Computed values

1. Ga$_2$In$_5$ZnPt$_8$ (Amm2): PET-OMAD-S (machine-learned potential) (remark: doubtful: the cell and its end members may not have kept one structure) energy of mixing from Pt4Zn3Ga and Pt4In3Ga in the I4/mmm structure 17.06 meV/atom